Hf1 O8 Si2 Zr1 [I$\bar{4}$], under uniaxial strain of -1% in the [001] direction by HSE => calculated band-gap energy 6.21 eV
MnInGaO4 [R3m], on the lattice of CuInGaO4 by GGA-PBE => calculated band-gap energy 0.00 eV